DFT results

Q: What does PET-OMAD-S (machine-learned potential) give for WMo$_2$Si$_6$ (C222, orthorhombic) (-4.5% strain applied along the [010] axis)?
A: The volume per atom is 12.9 Å³/atom.

Q: What does DFT (r2SCAN) give for Sr$_2$CrV$_2$O$_9$ (Cc, monoclinic)?
A: The highest spin moment of any atom is 1.050 μB.

Q: What does WC give for LiInHf$_2$O$_6$ (R3, rhombohedral) (-1% strain applied along the [0001] axis)?
A: The volume per atom is 12.1 Å³/atom.

Q: What does revPBE give for YScInN$_3$ (P3m1, trigonal) ((0001) in-plane biaxial strain of -3%)?
A: The theoretical direct gap E$_g$,dir is 1.822 eV.